Simulation summary

ωB97M-V//r2SCAN+rVV10 run on amorphous SiO2 with 4.1 OH per 100 Å² of surface, tetrakis(dimethylamido)molybdenum adsorbed on a full inhibitor layer of (dimethylamino)trimethylsilane (bound by SiMe3(NMe2) + H* → SiC3H9* + C2H7N; 2.8 per nm²), A = 1.45 nm² per cell (remark: not checked against measurements; one patch of a glass that a learned potential made; the slab has a lower form) finished: adsorption energy for molecular (undissociated) adsorption, negative if favorable = -0.63 eV